Simulation summary

Calculations on AlGaV2O8 (space group C2/m) with MS-B86bl yield a direction-averaged hole mass m$_h$ (harmonic mean) of 1.932 m0. With HISS, we obtain for MnHgSeTe (space group Cm) a direction-averaged hole mass m$_h$ (harmonic mean) of 0.276 m0 and a maximum spin magnetic moment on a single atom of 4.644 μB. With r²SCAN+rVV10, we obtain for In$_6$AlP$_4$As$_3$ (space group R3m) a direction-averaged hole mass m$_h$ (harmonic mean) of 0.166 m0. With DFT-PBEsol, we obtain for Cd$_6$SeTe$_5$ (space group P-4m2) a direction-averaged hole mass m$_h$ (harmonic mean) of 0.133 m0, a G$_{Hill}$ of 14.26 GPa, a VRH-averaged elastic modulus E of 38.52 GPa, an elastic constant C$_{11}$ of 66.64 GPa and an elastic constant C$_{12}$ of 26.01 GPa. Calculations on CsYTeSe (space group R3m) with DFT-r2SCAN (remark: doubtful) yield a direction-averaged hole mass m$_h$ (harmonic mean) of 0.502 m0. With DFT-r2SCAN, we obtain for CsCu$_2$F$_3$ (space group Immm) a direction-averaged hole mass m$_h$ (harmonic mean) of 3.123 m0. Calculations on Ag2HgGeS2Se2 (space group Fmm2) with DFT-HSE06 (remark: doubtful) yield a direction-averaged hole mass m$_h$ (harmonic mean) of 0.298 m0. Calculations on ordered CsK$_{0.5}$Rb$_{0.5}$Te (space group P-4m2) with DFT-r2SCAN (remark: doubtful) yield a direction-averaged hole mass m$_h$ (harmonic mean) of 2.213 m0. With WC, we obtain for Sc$_2$InBN$_4$ (space group Pm) a direction-averaged hole mass m$_h$ (harmonic mean) of 0.789 m0. Calculations on K$_2$PdSe$_2$ (space group Cmc2$_1$) with DFT-PBEsol (remark: doubtful) yield a direction-averaged hole mass m$_h$ (harmonic mean) of 1.503 m0. Calculations on CsGaAsH (space group P3m1) with DFT (LDA) yield a direction-averaged hole mass m$_h$ (harmonic mean) of 0.695 m0. Calculations on ordered Cd$_{0.2}$Mg$_{0.4}$Zn$_{0.4}$S$_{0.4}$Te$_{0.6}$ (space group Cm) with r²SCAN+rVV10 (remark: doubtful) yield a direction-averaged hole mass m$_h$ (harmonic mean) of 0.373 m0.